Simulation summary

| Compound | Space group | System | Functional | Result |
|---|---|---|---|---|
| Li3Zr4Ni4In3Sn | R3m | temperature: 300 | r2SCAN meta-GGA | κ_L,c(300 K) from DFT (r2SCAN) + phonon BTE 7.60 W m⁻¹ K⁻¹ |
| monoclinic Sc(C₂H₃O₃N₂)(OH)F | Cc | - | HSE06 hybrid DFT | calculated direct band gap 6.20 eV; density ρ 2.17 g/cm3; formation energy ΔE_cp relative to the most competing phases 48 meV per atom |
| CsMg2BiSe | Cmcm | - | HSE06 hybrid DFT | calculated direct band gap 2.25 eV |
| hexagonal Al₄Zr₅(303̄4) | P6₃/mcm | - | r2SCAN meta-GGA | surface energy γ 1.8 J/m² |
| trigonal Rh₃Ga₃InAu₇O₁₄ | P3̄ | - | r2SCAN meta-GGA | bulk modulus B 174 GPa |
| monoclinic SnCa₂GeTe₄ | Cm | - | r2SCAN meta-GGA | atomic volume 32 A^3/atom |
| monoclinic InP₄N₆ | C2/m | - | r2SCAN meta-GGA | atomic volume 16 A^3/atom |
| trigonal Rb₃ScP₂O₈ | P3̄m1 | - | r2SCAN meta-GGA | optical permittivity ε_opt 2.80; minimum optical phonon frequency at q = 0 -21 cm-1; frequency of the highest optical mode at the Γ point (LO–TO splitting included) 1154 cm-1 |
| NASICON-type CaZr₄P₆O₂₄ | - | - | r2SCAN meta-GGA | E_form -3.0 eV per atom |
| orthorhombic CuRa₂O₃ | Cmcm | - | an independent-particle absorption spectrum (r2SCAN+U) | photovoltaic efficiency limit for an absorber thickness of 100 nm 25.6 % |
| monoclinic WZrO₄ | C2/m | - | r2SCAN+U | net magnetic moment μ 0.0 Bohr magnetons per atom |
| InAl3Sb4 | P-43m | - | DD-RSH-CAM with spin-orbit coupling | calculated band gap 1.3 eV |